Relaxed structures from a DFT study of Ag on Zn's site in ZnSe (F-43m)

They can include metastable forms and reference structures, such as a clean host or a free molecule. Learned potentials proposed many of the starting structures, and made any amorphous part.

A periodic cell (AgSe128Zn127, net moment 1 μB), relaxed in HSE06:
256
Lattice="-11.4021 11.4021 11.4021 11.4021 -11.4021 11.4021 11.4021 11.4021 -11.4021" pbc="T T T"
Zn 5.699 5.699 -5.7
Zn 8.551 8.551 -5.713
Se 4.277 4.277 -4.27
Se 9.979 4.276 -4.278
Se 15.669 4.282 -4.28
Se 7.128 7.129 -4.281
Se 12.825 7.134 -4.291
Se 9.98 9.98 -4.295
Se 7.134 12.825 -4.291
Se 4.282 15.67 -4.28
Zn 5.713 2.856 -2.851
Zn 11.403 2.853 -2.85
Zn 17.091 2.859 -2.85
Zn 2.856 5.713 -2.851
Zn 8.558 5.708 -2.856
Zn 14.245 5.711 -2.858
Zn 5.708 8.559 -2.856
Zn 11.401 8.558 -2.864
Zn 8.557 11.402 -2.863
Zn 5.71 14.245 -2.858
Zn 2.859 17.091 -2.85
Zn 2.853 11.403 -2.85
Se 4.294 1.436 -1.423
Se 9.979 1.428 -1.424
Se 15.671 1.429 -1.425
Se 1.435 4.293 -1.423
Se 7.138 4.286 -1.428
Se 12.825 4.284 -1.428
Se 4.285 7.137 -1.428
Se 9.982 7.135 -1.431
Se 1.428 9.979 -1.424
Se 7.134 9.982 -1.431
Se 4.284 12.825 -1.428
Se 1.429 15.671 -1.424
Ag 0 0 0.001
Zn 5.71 0 0
Zn 11.402 0 0
Zn 17.094 0 0
Zn 2.914 2.913 -0.005
Zn 8.557 2.858 0.001
Zn 14.248 2.858 -0.001
Zn 0 5.71 0
Zn 5.732 5.732 -0.005
Zn 11.402 5.71 0
Zn 2.858 8.557 0.001
Zn 8.565 8.565 -0.002
Zn 0 11.402 0
Zn 5.71 11.402 0
Zn 2.857 14.248 -0.001
Zn 0 17.094 0
Se 7.134 1.429 1.424
Se 12.825 1.428 1.424
Se 18.511 1.435 1.422
Se 1.524 1.524 1.433
Se 4.322 4.322 1.432
Se 9.98 4.284 1.428
Se 15.667 4.285 1.428
Se 1.429 7.134 1.424
Se 7.147 7.147 1.431
Se 12.823 7.135 1.431
Se 4.284 9.98 1.428
Se 9.983 9.983 1.433
Se 1.428 12.826 1.424
Se 7.134 12.823 1.431
Se 4.285 15.667 1.427
Se 1.435 18.511 1.422
Zn 2.866 0.008 2.825
Zn 8.556 0.001 2.848
Zn 14.249 0 2.848
Zn 19.938 -0.009 2.825
Zn 0.008 2.865 2.825
Zn 0 8.556 2.848
Zn 2.853 11.402 2.85
Zn -0.001 14.249 2.848
Zn -0.01 19.939 2.825
Zn 5.714 2.859 2.85
Zn 11.402 2.853 2.85
Zn 17.091 2.856 2.851
Zn 2.859 5.714 2.85
Zn 8.559 5.711 2.858
Zn 14.246 5.708 2.856
Zn 5.711 8.56 2.858
Zn 11.403 8.558 2.863
Zn 8.557 11.403 2.863
Zn 5.708 14.246 2.856
Zn 2.856 17.092 2.851
Se 1.421 -1.421 4.236
Se -1.421 1.421 4.237
Se 9.979 -4.276 4.278
Se 15.669 -4.282 4.28
Se 7.132 -1.425 4.274
Se 12.825 -1.425 4.275
Se 18.517 -1.43 4.27
Se 4.287 1.43 4.27
Se 9.979 1.426 4.275
Se 15.672 1.425 4.274
Se 1.43 4.287 4.27
Se 7.135 4.282 4.28
Se 12.825 4.276 4.279
Se -1.425 7.132 4.274
Se 4.282 7.135 4.28
Se 9.979 7.134 4.291
Se -4.276 9.979 4.278
Se 1.425 9.979 4.274
Se 7.134 9.979 4.291
Se -1.425 12.826 4.274
Se 4.276 12.826 4.278
Se -4.282 15.669 4.28
Se 1.425 15.672 4.274
Se -1.43 18.517 4.27
Zn 5.699 -5.699 5.7
Zn 11.403 -5.698 5.706
Zn 2.842 -2.842 5.676
Zn 8.554 -2.848 5.701
Zn 14.25 -2.848 5.701
Zn 0 0 5.671
Zn 5.704 0 5.696
Zn 11.402 0 5.701
Zn 17.1 0.001 5.696
Zn -2.842 2.842 5.676
Zn 8.554 2.849 5.701
Zn 14.25 2.849 5.701
Zn 2.851 2.851 5.689
Zn -5.699 5.699 5.7
Zn -0.001 5.704 5.696
Zn 5.703 5.703 5.702
Zn 11.402 5.698 5.706
Zn -2.848 8.554 5.701
Zn 2.848 8.554 5.701
Zn 8.56 8.56 5.726
Zn -5.698 11.403 5.706
Zn 0 11.402 5.701
Zn 5.698 11.402 5.706
Zn -2.848 14.251 5.701
Zn 2.848 14.251 5.701
Zn 0 17.1 5.696
Se 9.972 -7.115 7.132
Se 7.12 -4.267 7.122
Se 12.827 -4.27 7.128
Se 4.268 -1.423 7.111
Se 9.977 -1.423 7.127
Se 15.678 -1.423 7.124
Se 1.422 1.422 7.107
Se 7.126 1.424 7.124
Se 12.827 1.424 7.127
Se -1.423 4.268 7.111
Se 4.274 4.274 7.121
Se 9.977 4.27 7.128
Se -4.267 7.121 7.122
Se 1.423 7.126 7.123
Se 7.125 7.125 7.132
Se 12.832 7.116 7.132
Se -7.115 9.972 7.132
Se -1.423 9.977 7.127
Se 4.27 9.977 7.128
Se -4.27 12.827 7.128
Se 1.423 12.828 7.127
Se 7.115 12.832 7.132
Se 9.981 9.981 7.165
Zn 5.691 -2.843 8.544
Zn 2.844 0.001 8.539
Zn 0.001 2.845 8.539
Zn 5.694 2.844 8.546
Zn -2.843 5.692 8.544
Zn 2.843 5.694 8.546
Zn 11.394 -8.536 8.577
Zn 8.543 -5.689 8.552
Zn 11.402 -2.847 8.554
Zn 8.549 0 8.552
Zn 11.403 2.847 8.554
Zn 8.546 5.689 8.551
Zn -5.689 8.544 8.552
Zn -0.001 8.549 8.552
Zn 5.689 8.546 8.551
Zn 11.41 8.537 8.578
Zn -8.536 11.395 8.577
Zn -2.847 11.402 8.554
Zn 2.846 11.403 8.554
Zn 8.536 11.411 8.577
Se 9.879 -9.878 9.967
Se 7.081 -7.081 9.97
Se 4.256 -4.256 9.971
Se 9.973 -4.269 9.978
Se 1.419 -1.419 9.969
Se 7.118 -1.423 9.974
Se -1.42 1.42 9.969
Se 4.267 1.421 9.971
Se 9.974 1.424 9.978
Se -4.256 4.256 9.971
Se 1.42 4.268 9.971
Se 7.116 4.265 9.974
Se -7.081 7.081 9.97
Se -1.423 7.119 9.974
Se 4.265 7.117 9.974
Se 9.966 7.109 9.98
Se -9.878 9.879 9.967
Se -4.269 9.973 9.978
Se 1.423 9.974 9.978
Se 7.108 9.967 9.98
Zn 8.49 -8.49 11.406
Zn 5.67 -5.67 11.407
Zn 2.837 -2.837 11.404
Zn 8.544 -2.846 11.401
Zn 0 0 11.402
Zn 5.692 0 11.402
Zn -2.837 2.838 11.404
Zn 2.837 2.837 11.4
Zn 8.544 2.846 11.403
Zn -5.671 5.671 11.407
Zn 0 5.693 11.402
Zn 5.669 5.67 11.397
Zn -8.49 8.49 11.406
Zn -2.846 8.545 11.401
Zn 2.846 8.545 11.403
Zn 8.488 8.489 11.398
Se 9.967 -7.109 12.824
Se 7.117 -4.265 12.83
Se 4.268 -1.421 12.833
Se 9.974 -1.423 12.826
Se 1.419 1.419 12.835
Se 7.118 1.423 12.83
Se -1.421 4.268 12.833
Se 4.255 4.255 12.833
Se 9.973 4.269 12.826
Se -4.265 7.117 12.83
Se 1.422 7.118 12.83
Se 7.08 7.08 12.835
Se 9.878 9.878 12.836
Se -7.109 9.967 12.824
Se -1.423 9.974 12.826
Se 4.268 9.973 12.827
Zn 8.546 -5.69 14.253
Zn 5.694 -2.844 14.258
Zn 2.845 -0.001 14.265
Zn 8.549 0.001 14.252
Zn -0.001 2.845 14.265
Zn 5.691 2.843 14.26
Zn -2.844 5.695 14.258
Zn 2.843 5.692 14.26
Zn 8.543 5.689 14.252
Zn -5.689 8.546 14.253
Zn 0.001 8.549 14.252
Zn 5.688 8.543 14.253
Se 7.125 -7.125 15.672
Se 4.274 -4.273 15.683
Se 1.422 -1.422 15.697
Se -1.423 1.422 15.697
Se 4.268 1.423 15.693
Se -4.274 4.274 15.683
Se 1.423 4.268 15.693
Se -7.125 7.125 15.672
Zn 2.851 -2.851 17.115
Zn 0 0 17.133
Zn 2.842 2.843 17.128
Zn -2.851 2.851 17.115
Se 1.421 1.422 18.567

A periodic cell (AgSe128Zn127, charge -1), relaxed in HSE06:
256
Lattice="-11.4021 11.4021 11.4021 11.4021 -11.4021 11.4021 11.4021 11.4021 -11.4021" pbc="T T T"
Se 9.975 9.977 -9.976
Zn 8.553 11.403 -8.545
Se 7.126 9.977 -7.126
Zn 5.703 5.702 -5.698
Zn 8.553 8.539 -5.713
Zn 5.709 11.41 -5.691
Se 4.286 4.276 -4.265
Se 9.975 4.277 -4.275
Se 15.678 4.275 -4.276
Se 7.126 7.126 -4.275
Se 12.832 7.119 -4.281
Se 9.982 9.948 -4.304
Se 4.278 9.979 -4.273
Se 7.125 12.826 -4.268
Zn 14.255 5.698 -2.852
Zn 11.407 8.552 -2.856
Zn 8.582 11.394 -2.858
Zn 5.693 14.283 -2.858
Zn 5.707 2.849 -2.843
Zn 11.395 2.851 -2.844
Zn 2.853 5.702 -2.848
Zn 8.553 5.707 -2.849
Zn 5.709 8.561 -2.842
Zn 2.86 11.41 -2.842
Se 4.276 1.424 -1.424
Se 9.973 1.422 -1.422
Se 15.678 1.426 -1.426
Se 7.129 4.279 -1.422
Se 12.826 4.277 -1.424
Se 4.276 7.126 -1.425
Se 9.976 7.132 -1.425
Se 1.425 9.977 -1.425
Se 7.125 9.984 -1.426
Se 4.283 12.826 -1.426
Se 1.43 15.678 -1.425
Zn 17.109 0.006 -0.001
Zn 2.85 2.85 0
Zn 8.551 2.85 0
Zn 14.252 2.85 0
Zn 5.702 5.707 0.002
Zn 11.4 5.707 -0.002
Zn 2.837 8.539 0.002
Zn 8.551 8.571 0
Zn 0.006 11.403 0.002
Zn 5.693 11.394 0.031
Zn 2.87 14.252 0
Zn 0.006 17.101 -0.002
Se 4.276 -1.426 1.425
Se 15.688 -1.415 1.426
Se 1.424 1.426 1.427
Se 7.129 1.422 1.422
Se 12.826 1.424 1.424
Se 18.531 1.428 1.429
Se -1.429 4.272 1.429
Se 4.276 4.277 1.424
Se 9.973 4.279 1.422
Se 15.678 4.274 1.427
Se 1.413 7.115 1.426
Se 7.125 7.132 1.425
Se 12.826 7.126 1.425
Se 4.247 9.949 1.432
Se -1.425 9.977 1.424
Se 9.977 9.984 1.426
Se 1.43 12.827 1.425
Se -1.423 15.674 1.422
Se 4.283 15.679 1.426
Se 1.425 18.527 1.425
Se 7.046 12.748 1.505
Zn 2.853 -0.002 2.848
Zn 8.553 -0.007 2.849
Zn 11.395 2.849 2.844
Zn 5.707 2.851 2.844
Zn 8.549 5.707 2.849
Zn 14.249 5.703 2.848
Zn 11.393 8.561 2.842
Zn 0.006 14.25 2.849
Zn 2.86 17.094 2.842
Zn 0.001 19.95 2.848
Zn 11.407 -2.852 2.857
Zn 17.105 -2.848 2.853
Zn 14.255 0.002 2.853
Zn -0.002 2.848 2.858
Zn 17.104 2.852 2.858
Zn -2.853 5.699 2.858
Zn 2.847 5.698 2.853
Zn -0.003 8.548 2.852
Zn 5.694 8.552 2.857
Zn 2.851 11.396 2.857
Zn 8.52 11.394 2.858
Zn 5.693 14.221 2.858
Se 15.684 -4.271 4.281
Se 9.982 -4.248 4.304
Se 1.429 -1.431 4.269
Se 7.126 -1.426 4.276
Se 12.832 -1.419 4.281
Se -1.426 1.425 4.282
Se 4.286 1.424 4.265
Se 9.975 1.424 4.275
Se 15.678 1.425 4.277
Se -4.277 4.275 4.282
Se 1.424 4.275 4.277
Se 7.127 4.277 4.275
Se 12.816 4.276 4.265
Se -1.426 7.125 4.277
Se 4.27 7.119 4.281
Se 9.976 7.127 4.275
Se 7.119 9.949 4.304
Se 1.418 9.972 4.281
Se -1.425 12.828 4.275
Se 4.247 12.821 4.304
Se 1.425 15.677 4.275
Se -1.425 18.517 4.265
Zn 11.407 -5.696 5.7
Zn 2.855 -2.856 5.696
Zn 8.553 -2.838 5.714
Zn 14.257 -2.846 5.706
Zn 0.005 -0.006 5.702
Zn 5.703 -0.002 5.698
Zn 11.403 0.002 5.704
Zn -2.851 2.85 5.721
Zn 2.862 2.848 5.689
Zn 8.551 2.85 5.701
Zn 14.239 2.852 5.689
Zn -0.009 5.692 5.711
Zn 5.699 5.698 5.704
Zn 11.399 5.703 5.698
Zn 2.845 8.546 5.706
Zn 8.549 8.539 5.714
Zn -2.854 8.564 5.689
Zn -0.003 11.4 5.704
Zn 5.694 11.396 5.7
Zn 2.837 14.25 5.714
Zn -2.851 14.252 5.701
Zn 0.001 17.1 5.698
Se 7.126 -4.277 7.126
Se 12.831 -4.271 7.133
Se 4.282 -1.431 7.122
Se 9.977 -1.415 7.138
Se 1.452 1.419 7.099
Se 7.124 1.426 7.127
Se 12.827 1.425 7.127
Se -1.425 4.276 7.134
Se 4.274 4.275 7.127
Se 9.977 4.274 7.127
Se 15.649 4.281 7.099
Se 1.422 7.123 7.129
Se 7.125 7.115 7.138
Se 12.82 7.131 7.122
Se -4.283 7.154 7.099
Se -1.426 9.976 7.127
Se 4.27 9.972 7.133
Se 9.976 9.977 7.126
Se -4.275 12.826 7.127
Se 1.413 12.826 7.138
Se 7.126 12.827 7.121
Zn 8.553 -5.703 8.545
Zn 5.703 -2.854 8.55
Zn 2.849 -0.006 8.546
Zn 0.007 2.819 8.544
Zn -2.882 5.708 8.545
Zn 14.253 5.707 8.546
Zn -5.708 8.55 8.546
Zn 11.399 8.554 8.55
Zn 8.549 11.403 8.545
Zn 5.702 14.25 8.545
Zn 11.403 -2.848 8.554
Zn 8.55 0.006 8.559
Zn 5.693 2.848 8.554
Zn 11.408 2.852 8.553
Zn 2.84 5.692 8.56
Zn 8.552 5.694 8.559
Zn -0.009 8.541 8.56
Zn 5.699 8.548 8.554
Zn -2.853 11.395 8.553
Zn 2.847 11.4 8.554
Se -1.347 1.346 9.898
Se -4.356 4.355 9.898
Se 9.973 -9.974 9.974
Se 7.129 -7.13 9.974
Se 12.826 -7.128 9.976
Se 4.286 -4.287 9.976
Se 9.975 -4.277 9.976
Se 1.452 -1.454 9.971
Se 7.124 -1.425 9.978
Se 4.269 1.425 9.977
Se 9.979 1.428 9.98
Se 1.417 4.276 9.976
Se 7.122 4.272 9.98
Se -1.425 7.118 9.976
Se 4.275 7.125 9.977
Se 9.977 7.125 9.978
Se -7.155 7.154 9.971
Se -4.277 9.971 9.977
Se 1.424 9.976 9.977
Se 7.127 9.977 9.976
Zn 11.395 -11.396 11.403
Zn 8.551 -8.552 11.402
Zn 5.707 -5.708 11.403
Zn 11.395 -5.708 11.401
Zn 2.862 -2.863 11.4
Zn 8.551 -2.851 11.402
Zn 0.007 -0.008 11.371
Zn 5.693 0.001 11.4
Ag -2.851 2.85 11.402
Zn 2.83 2.85 11.402
Zn 8.551 2.85 11.402
Zn -5.709 5.708 11.371
Zn 0.007 5.708 11.433
Zn 5.693 5.699 11.404
Zn -2.851 8.531 11.402
Zn -8.565 8.564 11.4
Zn 2.862 8.564 11.405
Zn 8.551 8.551 11.402
Zn -5.7 11.395 11.4
Zn -0.002 11.395 11.404
Se 7.127 -4.277 12.829
Se 4.274 -1.425 12.827
Se 1.417 1.424 12.829
Se 7.122 1.428 12.824
Se 4.269 4.275 12.828
Se -4.278 7.118 12.829
Se 7.124 7.125 12.826
Se 1.452 7.154 12.834
Se -1.426 9.971 12.828
Se -1.347 4.355 12.907
Zn 2.84 0.008 14.244
Zn 8.552 0.006 14.246
Zn 8.55 5.694 14.246
Zn -5.693 8.541 14.244
Zn 5.699 -2.848 14.25
Zn 0.007 2.881 14.26
Zn 5.693 2.852 14.251
Zn -2.82 5.708 14.26
Zn 2.849 5.707 14.259
Se 4.27 -4.271 15.671
Se 1.422 -1.423 15.675
Se 7.125 -1.415 15.667
Se -1.425 1.424 15.67
Se 4.274 1.425 15.678
Se -4.278 4.276 15.67
Se 1.452 4.282 15.706
Se 7.124 4.274 15.677
Se -7.124 7.123 15.675
Zn 5.694 -5.696 17.104
Zn 2.845 -2.846 17.098
Zn -0.009 0.008 17.093
Zn 5.698 0.002 17.1
Zn -2.851 2.85 17.083
Zn 2.862 2.852 17.116
Zn -5.693 5.692 17.093
Se 4.27 -1.419 18.524
Se 1.424 1.425 18.528
Se -1.426 4.275 18.523
Zn -0.002 2.852 19.947
Zn 2.847 0.002 19.952
Se 1.413 -1.415 21.378

A periodic cell (AgSe128Zn127, net moment 1 μB), relaxed in DD-r2SCAN (15.6% exact exchange):
256
Lattice="-11.328 11.328 11.328 11.328 -11.328 11.328 11.328 11.328 -11.328" pbc="T T T"
Zn 5.662 5.662 -5.662
Zn 8.495 8.495 -5.675
Se 15.567 4.254 -4.252
Se 7.081 7.082 -4.253
Se 12.741 7.088 -4.262
Se 9.914 9.915 -4.266
Se 7.087 12.742 -4.262
Se 4.253 15.567 -4.252
Se 4.249 4.249 -4.241
Se 9.913 4.248 -4.249
Se 4.247 9.914 -4.249
Zn 5.675 2.838 -2.832
Zn 11.328 2.834 -2.83
Zn 16.979 2.84 -2.831
Zn 2.837 5.676 -2.832
Zn 8.502 5.671 -2.837
Zn 14.152 5.673 -2.838
Zn 5.67 8.503 -2.837
Zn 11.327 8.502 -2.844
Zn 2.834 11.329 -2.83
Zn 8.501 11.327 -2.844
Zn 5.673 14.152 -2.838
Zn 2.839 16.98 -2.831
Se 4.265 1.426 -1.413
Se 9.913 1.419 -1.414
Se 15.569 1.42 -1.415
Se 1.425 4.265 -1.413
Se 7.09 4.257 -1.418
Se 12.741 4.256 -1.418
Se 4.257 7.091 -1.418
Se 9.916 7.088 -1.421
Se 1.418 9.914 -1.414
Se 7.088 9.917 -1.421
Se 4.255 12.741 -1.418
Se 1.419 15.569 -1.414
Ag -0.001 0 0.001
Zn 5.672 0 0.001
Zn 11.327 0 0.001
Zn 16.983 0 0.001
Zn 8.5 2.839 0.002
Zn 14.155 2.839 0
Zn 2.894 2.895 -0.004
Zn -0.001 5.673 0.001
Zn 5.695 5.695 -0.005
Zn 11.327 5.672 0.001
Zn 2.838 8.5 0.002
Zn 8.509 8.509 -0.002
Zn -0.001 11.328 0.001
Zn 5.672 11.328 0.001
Zn 2.838 14.155 0
Zn -0.001 16.983 0.001
Se 7.086 1.42 1.416
Se 12.742 1.419 1.415
Se 18.39 1.426 1.414
Se 1.517 1.517 1.429
Se 4.294 4.294 1.424
Se 9.914 4.256 1.419
Se 15.565 4.257 1.419
Se 1.419 7.087 1.416
Se 7.1 7.101 1.422
Se 12.739 7.088 1.422
Se 4.255 9.914 1.419
Se 9.917 9.918 1.424
Se 1.418 12.742 1.415
Se 7.088 12.739 1.422
Se 4.257 15.565 1.419
Se 1.425 18.391 1.414
Zn 2.847 0.008 2.808
Zn 8.499 0 2.83
Zn 14.156 0 2.83
Zn 19.808 -0.009 2.808
Zn 0.007 2.847 2.808
Zn 5.676 2.84 2.833
Zn 11.327 2.834 2.832
Zn 16.98 2.837 2.833
Zn 2.839 5.676 2.833
Zn 8.503 5.673 2.84
Zn 14.153 5.671 2.838
Zn 0 8.5 2.83
Zn 5.673 8.504 2.84
Zn 11.328 8.502 2.845
Zn 2.834 11.327 2.832
Zn 8.501 11.329 2.845
Zn -0.001 14.156 2.83
Zn 5.67 14.153 2.838
Zn 2.837 16.98 2.833
Zn -0.009 19.808 2.809
Se 1.411 -1.412 4.21
Se 7.085 -1.416 4.247
Se 12.741 -1.416 4.247
Se 18.395 -1.421 4.244
Se -1.412 1.412 4.21
Se 4.259 1.42 4.244
Se 9.913 1.416 4.247
Se 15.569 1.416 4.247
Se 1.42 4.259 4.244
Se -1.416 7.086 4.246
Se 1.415 9.914 4.247
Se -1.416 12.742 4.247
Se 1.415 15.57 4.247
Se -1.421 18.396 4.244
Se 15.567 -4.254 4.253
Se 9.913 -4.248 4.251
Se 12.741 4.248 4.251
Se 7.088 4.254 4.253
Se 4.253 7.088 4.253
Se 9.913 7.088 4.264
Se -4.248 9.914 4.251
Se 7.087 9.914 4.264
Se 4.247 12.742 4.251
Se -4.255 15.567 4.253
Zn 2.823 -2.824 5.64
Zn -0.001 0 5.635
Zn -2.824 2.824 5.64
Zn 5.662 -5.662 5.663
Zn 11.328 -5.66 5.669
Zn 8.498 -2.83 5.665
Zn 14.157 -2.83 5.665
Zn 5.667 -0.001 5.66
Zn 11.327 0 5.665
Zn 16.988 0.001 5.66
Zn 2.832 2.833 5.653
Zn 8.498 2.83 5.665
Zn 14.157 2.83 5.665
Zn -5.663 5.662 5.663
Zn -0.001 5.668 5.66
Zn 5.665 5.666 5.666
Zn 11.327 5.66 5.669
Zn -2.83 8.498 5.665
Zn 2.829 8.498 5.665
Zn 8.504 8.504 5.689
Zn -5.661 11.329 5.669
Zn -0.001 11.328 5.665
Zn 5.66 11.327 5.669
Zn -2.83 14.158 5.665
Zn 2.829 14.158 5.665
Zn 0 16.988 5.66
Se 9.907 -7.068 7.085
Se 7.073 -4.239 7.076
Se 12.743 -4.242 7.083
Se 4.24 -1.414 7.066
Se 9.911 -1.414 7.082
Se 1.413 1.413 7.062
Se 7.079 1.414 7.078
Se 12.743 1.414 7.082
Se -1.414 4.24 7.066
Se 4.245 4.246 7.075
Se 9.912 4.242 7.083
Se -4.24 7.074 7.076
Se 1.413 7.08 7.078
Se 7.078 7.079 7.087
Se 12.748 7.068 7.085
Se -7.069 9.907 7.085
Se -1.415 9.912 7.082
Se 4.242 9.912 7.083
Se 9.916 9.916 7.119
Se -4.243 12.744 7.083
Se 1.414 12.744 7.082
Se 7.068 12.748 7.085
Zn 11.319 -8.48 8.521
Zn 8.487 -5.652 8.497
Zn 5.654 -2.824 8.49
Zn 11.327 -2.828 8.499
Zn 2.826 0.001 8.484
Zn 8.493 -0.001 8.497
Zn 0 2.826 8.484
Zn 5.657 2.825 8.491
Zn 11.328 2.828 8.499
Zn -2.825 5.654 8.489
Zn 2.825 5.657 8.491
Zn 8.49 5.652 8.496
Zn -5.652 8.488 8.497
Zn -0.001 8.494 8.497
Zn 5.652 8.49 8.496
Zn 11.336 8.48 8.521
Zn -8.481 11.32 8.521
Zn -2.829 11.327 8.499
Zn 2.828 11.328 8.499
Zn 8.48 11.336 8.521
Se 9.811 -9.811 9.9
Se 7.033 -7.034 9.905
Se 4.227 -4.227 9.907
Se 9.908 -4.241 9.913
Se 1.409 -1.41 9.905
Se 7.071 -1.414 9.91
Se -1.411 1.41 9.905
Se 4.239 1.411 9.907
Se 9.909 1.414 9.914
Se -4.228 4.227 9.907
Se 1.411 4.24 9.907
Se 7.07 4.237 9.91
Se -7.034 7.034 9.906
Se -1.414 7.072 9.91
Se 4.237 7.07 9.91
Se 9.902 7.063 9.916
Se -9.811 9.811 9.9
Se -4.242 9.908 9.913
Se 1.414 9.909 9.914
Se 7.062 9.902 9.915
Zn 8.432 -8.433 11.333
Zn 5.632 -5.633 11.334
Zn 2.818 -2.819 11.331
Zn 8.488 -2.827 11.328
Zn -0.001 0 11.329
Zn 5.655 0 11.329
Zn -2.819 2.818 11.331
Zn 2.818 2.818 11.326
Zn 8.488 2.827 11.329
Zn -5.633 5.632 11.334
Zn 5.632 5.632 11.323
Zn -0.001 5.655 11.329
Zn -8.434 8.433 11.333
Zn 8.432 8.433 11.324
Zn -2.828 8.489 11.328
Zn 2.827 8.489 11.329
Se 9.902 -7.063 12.742
Se 7.07 -4.237 12.747
Se 9.909 -1.414 12.743
Se 7.071 1.413 12.747
Se 9.908 4.241 12.744
Se -4.238 7.07 12.747
Se 1.413 7.072 12.747
Se -7.063 9.902 12.742
Se -1.415 9.909 12.743
Se 4.241 9.908 12.744
Se 4.239 -1.411 12.75
Se 1.409 1.41 12.752
Se -1.412 4.24 12.75
Se 4.227 4.227 12.75
Se 7.033 7.034 12.752
Se 9.811 9.811 12.758
Zn 8.49 -5.653 14.161
Zn 5.657 -2.825 14.166
Zn 2.826 -0.001 14.173
Zn 8.493 0.001 14.16
Zn -0.001 2.826 14.173
Zn 5.654 2.824 14.168
Zn -2.826 5.657 14.166
Zn 2.824 5.654 14.168
Zn 8.487 5.652 14.161
Zn -5.653 8.49 14.161
Zn 0 8.494 14.16
Zn 5.651 8.488 14.161
Se 7.078 -7.079 15.57
Se 4.245 -4.246 15.582
Se 1.413 -1.413 15.595
Se -1.414 1.413 15.595
Se 4.24 1.414 15.592
Se -4.247 4.246 15.582
Se 1.413 4.24 15.592
Se -7.079 7.078 15.57
Zn 2.832 -2.833 17.005
Zn -0.001 0 17.022
Zn -2.833 2.833 17.004
Zn 2.823 2.824 17.017
Se 1.411 1.412 18.447
